Simulation summary

Within PBEsol ΔSCF on HSE06 geometries, an O atom (bonded to 3 Al at 1.78 to 1.85 Å; 3.5 Å from the defect's centre; 1.4 Å into the amorphous Al2O3 from the interface at the N face (000-1) of GaN) at an N dangling bond (backed by three Ga) with O in place of the N (charge 0; 1.2 Å into the GaN from the interface at the N face (000-1) of GaN) in a stack of GaN(0001) with an overlayer of Al<sub>2</sub>O<sub>3</sub> (remark: atoms' shifts narrowly missed their lab check; one small model of the interface; the glass has partly ordered) is found to have an O 1s core-level shift (CLS) referenced to the same atom in the defect-free cell of -0.05 eV, an O 1s initial-state shift referenced to the same atom without the defect of -0.10 eV and a final-state contribution to the O 1s core-level shift relative to the same atom without the defect of 0.05 eV. Within RPBE//r2SCAN+rVV10, the reaction Cu* + Cl* + HI(g) → CuI* + HCl(g) at a top Cu atom (originally bonded to 3 Cl) on CuCl(110) (1.60 nm² cell) (remark: not checked against measurements; the whole slab distorted, so it may not be the real surface) is found to have a reaction energy of the ligand's uptake of -0.48 eV. CHCHCHCHCC* → CCHCHCHCC* + H* on Rh(100) was studied in RPBE//rev-vdW-DF2 (remark: not checked against measurements), where its reaction energy with each species adsorbed separately equals -0.23 eV. gaseous RhCp(CO)(thf) (name: carbonyl(cyclopentadienyl)(tetrahydrofuran)rhodium) was studied in ωB97M-V without VV10//ωB97X-D3(BJ), where its electric dipole moment equals 4.31 D. The reaction N-H* + AlH3(NMe3) → N-AlH2(NMe3)* + H2 (first ligand exchange) on (NH<sub>2</sub> + H)/AlN(10-10) at a coverage of one NH<sub>2</sub> on each surface Al and one H on each surface N (simulation cell of area 0.93 nm²) was studied in transition-state theory on rev-vdW-DF2//r2SCAN+rVV10 (remark: r2SCAN+rVV10 missed its lab check on barriers; a higher saddle may lie on the way; a lower path may exist), where its base-10 log of the elementary-step rate constant, in s⁻¹, from the adsorbed initial state at 100 °C equals 0.7, its base-10 log of the elementary-step rate constant, in s⁻¹, from the adsorbed initial state at 200 °C equals 3.2, its base-10 log of the elementary-step rate constant, in s⁻¹, from the adsorbed initial state at 300 °C equals 4.9 and its base-10 log of the elementary-step rate constant, in s⁻¹, from the adsorbed initial state at 400 °C equals 6.0. a free-standing (101) slab of tetragonal (P42/nmc) Hf<sub>0.5</sub>Zr<sub>0.5</sub>O<sub>2</sub> with 6 cation layers (indexed on a 3.6 × 3.6 × 5.2 Å cell, Hf and Zr in alternate planes, 1×2 cell, bare, doped with 2 Y for Hf and 1 O vacancy per 90 Å² cell, dopants in the middle layers) was studied in r2SCAN on r2SCAN+rVV10 geometries (remark: not checked against measurements), where its dopant solution energy (bixbyite Y<sub>2</sub>O<sub>3</sub> consumed, monoclinic HfO<sub>2</sub> formed) equals -0.215 eV per Y. An H atom (neighbours Zn at 1.66 Å (which has 3 O), Zn at 1.72 Å (5 O); nearest O at 2.39 and 2.65 Å) at interstitial H (charge -1; as H on metal; nearest metals Zn at 1.7 Å, Zn at 1.7 Å, Zn at 2.6 Å, Zn at 2.7 Å and Zn at 2.9 Å) in amorphous In-Zn oxide (In:Zn = 1:2) was studied in LAK on r2SCAN geometries (remark: such values missed their lab check, which had only other elements; a learned potential made the glass; usually not the lowest form at this charge; includes a lasting rearrangement of the glass), where its quadrupolar coupling C_Q(²H) equals -0.040 MHz and its asymmetry parameter η of the electric field gradient tensor equals 0.84. Gd<sub>Mg</sub> in MgSe<sub>8</sub>Zn<sub>7</sub> (F-43m, cubic) (ordered alloy, μ(Gd) = 0 eV, μ(Mg) = 0 eV, with μ = 0 for each pure element) was studied in r2SCAN with HSE06 band edges (remark: the guest's 4f shell is frozen; not checked against measurements), where its ΔE<sub>f</sub>(q = +1) with the Fermi energy at the VBM equals -1.91 eV, its ΔE<sub>f</sub>(q = -1) with the Fermi energy at the VBM equals 3.72 eV and its formation energy ΔE<sub>f</sub> with the Fermi level at the center of the bandgap equals -0.66 eV. Within DFT (r2SCAN), Zr<sub>La</sub> in cubic La<sub>2</sub>O<sub>3</sub> (at the 8a Wyckoff position with 6 O nearest neighbours, average distance 2.45 Å) (remark: this charge state isn't settled) is found to have a distance between Zr and its nearest neighbor O in the +1 charge state of 2.17 Å, a displacement of Zr from the lattice site in charge state +1 of 0.00 Å, a distance between Zr and its nearest neighbor O in the -1 charge state of 2.12 Å and a displacement of Zr from the lattice site in charge state -1 of 0.33 Å. Within DFT (r2SCAN), one Ar atom captured by the Mo monovacancy in MoN (Pnma, orthorhombic) (Ar with 6 N and 8 Mo neighbors) is found to have a smallest ħω of the three localized Ar modes in a rigid host lattice of 32 meV, an Ar LVM energy (middle of 3 modes, fixed host) of 36 meV and an energy of the highest of the three local vibrational modes of Ar in a frozen host lattice of 45 meV. Within r2SCAN+rVV10, CF<sub>4</sub> adsorbed on the clean Al(111) surface (not dissociated, surface concentration 0.91E14 cm-2) (remark: this method missed its lab check) is found to have an energy of adsorption, negative when adsorption is favorable of -0.16 eV. Within r2SCAN ΔSCF on r2SCAN+rVV10 geometries, a C atom (bonded to O and Co, and to N of the surface; one of 2 alike) of intact adsorbed CoCp(CO)2 on pristine (0001) facet of β-phase Si<sub>3</sub>N<sub>4</sub> (θ = 0.67 nm⁻²) (remark: its lab check passed, but had no case like this; the surface is metastable, as it has a lower form; less sure, as electrons probably drifted into a level that the hole pulls down) is found to have a C 1s binding energy (referenced to the vacuum level of the adsorbate-free surface, calibrated to one measured line) of 292.73 eV. vacant Al site near the boundary between Al<sub>2</sub>O<sub>3</sub> and Al<sub>0.25</sub>Ga<sub>0.75</sub>N(0001) (0.8-Å depth in Al<sub>0.25</sub>Ga<sub>0.75</sub>N relative to interface 1, (0001) (Ga-polar) Al<sub>0.25</sub>Ga<sub>0.75</sub>N face adjoining Al<sub>2</sub>O<sub>3</sub>, bonded to 3 N plus 1 O atoms) was studied in DFT (r2SCAN) (remark: one site in one model; a metastable level in HSE06; a broken-symmetry spin state; the same calculation in HSE06 missed its lab check), where its 0/-1 trap level above the Al<sub>0.25</sub>Ga<sub>0.75</sub>N valence band edge equals 0.56 eV. Within r2SCAN+rVV10, the Pt(111)/wz-Al<sub>0.67</sub>Sc<sub>0.33</sub>N(0001)/Pt(111) heterostructure under short-circuit conditions (8 cation planes thick, ordered alloy with zigzag chains of the rarer cation, fcc Pt strained to fit the film, abrupt single-domain model, with Ga in place of all the outermost cations at its top interface, polarized toward the top interface, at the interface that the polarization points toward) (remark: not checked against measurements) is found to have a vertical distance between the outermost film cations and the electrode's surface plane of 2.35 Å, a rumpling of the electrode's first atomic plane of 0.04 Å, a net Bader charge on the half of the electrode adjacent to the interface of -2.99 e/nm², a ⟨q<sub>Bader</sub>⟩ of the film's outermost N atoms of -1.68 e and a max. height of film N above the film's terminating cation layer of -0.47 Å. The substitutional-interstitial Cu-N pair (Cu on the Mo site) in Mo (Im-3m, cubic) (1.92 Å pair in a 108-site cell, 4 host atoms common to both first shells, N–Mo coordination number 5) was studied in RPBE on rescaled r2SCAN geometries (remark: not checked against measurements; the interaction reaches far, so further shells and periodic images may matter), where its binding energy of the complex (positive if association is favoured) equals 0.629 eV. Within DFT (r2SCAN), an In atom (bonded to 6 O; to 5 O without the defect; 2.59 Å from the defect) at interstitial H (charge +1; as a hydroxyl; nearest metals In at 2.6 Å, In at 2.6 Å, In at 2.6 Å, In at 2.8 Å and In at 3.2 Å) in a-InGaO (In:Ga = 3:1) (remark: such values missed their lab check, which had only other elements; a learned potential made the glass; includes a lasting rearrangement of the glass) is found to have a ¹¹⁵In NQCC (C_Q) of 392 MHz and an asymmetry parameter η of the electric field gradient tensor of 0.29.